* C12H32CaO19 (C2, No. 5): r2SCAN+rVV10 Bader partial charge averaged over Ca sites 1.67 e, Bader partial charge averaged over H sites 0.41 e, Bader partial charge averaged over C sites 0.71 e, Bader partial charge averaged over O sites -1.23 e